Simulation summary

According to DFT-r2SCAN, orthorhombic AgSbSiO₅(110) (Pnna) (remark: perhaps lowered by a distortion) has a surface formation energy of 1.10 J/m².
According to DFT-r2SCAN, the (110) facet of tetragonal zirconium diantimonide (ZrSb₂) (P4/nmm) has a work function Φ of 4.50 eV.
According to DFT-HSE06, CrSi2-type WAl₂ has a net magnetic moment μ of 0.00 μ_B/atom.
According to DFT-r2SCAN, orthorhombic YCo₄Al (Cccm) has an atomic volume of 14.5 Å³/atom.